Computed values

## Sb at the Σ9 (114)[1-10] symmetric tilt grain boundary in bcc Mo, substituting for Mo 1.5 Å from the boundary plane, one solute atom per 0.84 nm²
r2SCAN meta-GGA results
remark: this method missed its lab check
segregation energy from a substitutional site in bulk Mo (negative if bound): -0.54 eV

## Fe at the Mo/SiO$_{2}$ coincidence phase boundary, (110) plane of Mo against the O-terminated (0001) plane of α-quartz SiO$_{2}$, 1 solute per 1.19 nm², 17:6 surface unit cell match, twist angle 4.7°, SiO$_{2}$ strain -0.9% and -4.3%
DFT (PBEsol) results
remark: not checked against measurements; an idealized interface, with no sites tried inside the SiO2; the partner has distorted
segregation energy from a substitutional site in bulk Mo (negative if bound) (most stable site): -0.65 eV